{"compound": "In4AsP3", "space_group": "P-43m", "system": "interstitial Ag, an ordered alloy, in the growth that favours it most, with chemical potentials relative to the elements of 0 eV for Ag", "method": "r²SCAN+rVV10 with HSE06 band edges + a hydrogenic model with r²SCAN's band mass", "remark": "a lower state may be missing; not checked against measurements", "formation energy with Fermi level at valence band top (charge 0) [eV]": 1.74}
{"compound": "amorphous In-Ga-Zn-O (In:Ga:Zn = 1:4:1)", "system": "O atom (neighbours Ga at 1.89 Å (which has 4 O), Ga at 1.98 Å (4 O), Ga at 1.98 Å (4 O), In at 2.57 Å (5 O); 2.51 Å from the defect) at an O vacancy (charge +2; the missing O was bonded to 2 In and 1 Ga; nearest metals Ga at 2.2 Å, In at 2.5 Å, In at 2.6 Å, Ga at 3.1 Å and In at 3.4 Å)", "method": "r²SCAN with a full core hole", "remark": "such values missed their lab check; a learned potential made the glass", "shift of the onset of the O K-edge absorption (relative to the same atom without the defect) [eV]": -0.34, "shift of the centroid of the O K-edge absorption (relative to the same atom without the defect) [eV]": -0.31}
{"compound": "gaseous Zr(NH2)2(NMe2)2", "system": "name: diamidobis(dimethylamido)zirconium", "method": "G0W0@ωB97X-D3(BJ)//ωB97X-D3(BJ)", "remark": "not checked against measurements", "binding energy of occupied level 1 (counted from the highest, with levels of like energy grouped) [eV]": 8.0, "binding energy of occupied level 2 (counted from the highest, with levels of like energy grouped) [eV]": 8.3, "binding energy of occupied level 3 (counted from the highest, with levels of like energy grouped) [eV]": 8.8, "binding energy of occupied level 4 (counted from the highest, with levels of like energy grouped) [eV]": 9.3, "binding energy of occupied level 5 (counted from the highest, with levels of like energy grouped) [eV]": 10.9, "binding energy of occupied level 6 (counted from the highest, with levels of like energy grouped) [eV]": 12.2}
{"compound": "bare β-Si3N4 (0001) surface", "system": "F atom (in F4Mo; bonded to Mo; F-Mo 1.82 Å) of reacted MoF6 (split into F3Mo (on N) and 3 × F (on Si)), coverage 0.67 per nm²", "method": "HSE06 ΔSCF on r²SCAN+rVV10 geometries", "remark": "not checked against measurements; the surface is metastable, as it has a lower form; other products may be lower; less sure, as electrons probably drifted into a level that the hole pulls down", "core-level F 1s binding-energy shift (relative to F bonded to Mo in gaseous MoF6) [eV]": -1.34}